formula  symmetry  system  method  calculated smallest valence-to-conduction band gap at the same k-point [eV]
Li2ScInO4  I-4m2  (100) surface, 4.2 Å film  r2SCAN meta-GGA  3.239
Cd5SSe4  Imm2  -  r2SCAN+D3(BJ)-ATM  1.087